Pt3SeS5, sheet, +0.75% biaxial strain in its plane by GFN1-xTB (tight binding) -> E(ε) − E(0) 1.005 meV per atom, average in-plane stress σ2D (+ tensile, − compressive) 0.563 N/m
InGa3Al2N6 (Pm), +1% uniaxial strain along [010] by r2SCAN -> E(ε) − E(0) 0.956 meV per atom, axial stress under uniaxial loading (tensile positive) 2.721 GPa
La-Cu-Pt compound LaCu3Pt2 (P6/mmm, hexagonal), +0.8% axial strain in the [1-100] direction by PET-OMat-S (machine-learned potential) -> E(ε) − E(0) 0.410 meV per atom, axial stress under uniaxial loading (tensile positive) 0.930 GPa
WO3 (Pm-3m), -1% biaxial strain in the (001) plane by PET-OMAD-S (machine-learned potential) -> E(ε) − E(0) 5.798 meV per atom, mean in-plane stress σ∥ (positive = tensile) -6.932 GPa
titanium diselenide, ultrathin sheet, in-plane εxx = εyy = +0.5% by GFN1-xTB (tight binding) -> E(ε) − E(0) 0.166 meV per atom, average in-plane stress σ2D (+ tensile, − compressive) 0.198 N/m
ordered Cd0.25Hg0.25Zn0.5Se (P3m1, trigonal), +3% equibiaxial strain in (0001), other strain components zero by PET-OMAD-S (machine-learned potential) -> E(ε) − E(0) 16.17 meV per atom, mean in-plane stress σ∥ (positive = tensile) 3.187 GPa
silver aluminum platinum oxide AgAlPt3O8 (R3m, rhombohedral), (0001) biaxial strain, ε = -2% by PBEsol -> E(ε) − E(0) 9.142 meV per atom, mean in-plane stress σ∥ (positive = tensile) -6.024 GPa
ordered MoTe1.5S0.5, ultrathin sheet, in-plane εxx = εyy = +4.8% by r²SCAN+SOC -> E(ε) − E(0) 54.38 meV per atom, average in-plane stress σ2D (+ tensile, − compressive) 4.810 N/m
lead cadmium tin telluride PbCdSnTe3 (Cm, monoclinic), under uniaxial strain of +4.5% in the [100] direction, other dimensions fixed by PBE -> E(ε) − E(0) 5.569 meV per atom, axial stress under uniaxial loading (tensile positive) 1.022 GPa
iron chromium selenide FeCr2Se4 (C2/m, monoclinic), (010) biaxial strain, ε = -1.5% by MACE-MPA-0 (machine-learned potential) -> E(ε) − E(0) 2.226 meV per atom, mean in-plane stress σ∥ (positive = tensile) -1.259 GPa
GePbCSn (P3m1, trigonal), (0001) biaxial strain, ε = +1.5% by PBEsol -> E(ε) − E(0) 3.902 meV per atom, mean in-plane stress σ∥ (positive = tensile) 1.880 GPa
ordered In0.125Ga0.75Al0.125N (Cm, monoclinic), under uniaxial strain of +3% in the [100] direction, other dimensions fixed by GFN1-xTB (tight binding) -> E(ε) − E(0) 6.512 meV per atom, axial stress under uniaxial loading (tensile positive) 5.065 GPa
ZrTe5, sheet, +0.8% biaxial strain in its plane by PBEsol -> E(ε) − E(0) 1.125 meV per atom, average in-plane stress σ2D (+ tensile, − compressive) 0.571 N/m
In3P2As (Imm2, orthorhombic), under uniaxial strain of +4.5% in the [100] direction, other dimensions fixed by PBE -> E(ε) − E(0) 15.81 meV per atom, axial stress under uniaxial loading (tensile positive) 3.983 GPa
willemite-II silicon nitride (I-43d, cubic), +2% equibiaxial strain in (001), other strain components zero by LDA -> E(ε) − E(0) 13.30 meV per atom, mean in-plane stress σ∥ (positive = tensile) 10.87 GPa
Li5NCl2 (R-3m, rhombohedral), +0.75% axial strain in the [1-100] direction by PBEsol -> E(ε) − E(0) 0.178 meV per atom, axial stress under uniaxial loading (tensile positive) 0.564 GPa
NiAs-type molybdenum mononitride, (10-10) biaxial strain, ε = +1.5% by SevenNet-l3i5 (machine-learned potential) -> E(ε) − E(0) 8.389 meV per atom, mean in-plane stress σ∥ (positive = tensile) 8.748 GPa
La-Mn-Al compound LaMn4Al8 (I4/mmm, tetragonal), -2.25% equibiaxial strain in (001), other strain components zero by MACE-MPA-0 (machine-learned potential) -> E(ε) − E(0) 12.88 meV per atom, mean in-plane stress σ∥ (positive = tensile) -6.196 GPa
In3Al3P4As2 (Cm, monoclinic), (010) biaxial strain, ε = +1.6% by PET-OMat-S+D3(BJ) (machine-learned potential) -> E(ε) − E(0) 5.227 meV per atom, mean in-plane stress σ∥ (positive = tensile) 2.185 GPa
ordered ScGa0.5Al0.5O3 (P-6m2, hexagonal), -0.8% axial strain in the [0001] direction by SevenNet-l3i5 (machine-learned potential) -> E(ε) − E(0) 0.397 meV per atom, axial stress under uniaxial loading (tensile positive) -1.438 GPa
tantalum niobium vanadium nitride Ta3Nb2VN6 (P3, trigonal), (0001) biaxial strain, ε = +2.4% by MACE-MPA-0 (machine-learned potential) -> E(ε) − E(0) 17.30 meV per atom, mean in-plane stress σ∥ (positive = tensile) 10.11 GPa
cubic perovskite CsHgCl3, -1.5% axial strain in the [110] direction by MACE-MPA-0 (machine-learned potential) -> E(ε) − E(0) 0.669 meV per atom, axial stress under uniaxial loading (tensile positive) -0.454 GPa
fluorite-type Al2Cu, (001) biaxial strain, ε = -3% by EAM (force field) -> E(ε) − E(0) 25.61 meV per atom, mean in-plane stress σ∥ (positive = tensile) -8.586 GPa
MnO2 (Pnnm), +3% uniaxial strain along [001], other dimensions held by MACE-MPA-0 (machine-learned potential) -> E(ε) − E(0) 8.663 meV per atom, axial stress under uniaxial loading (tensile positive) 9.142 GPa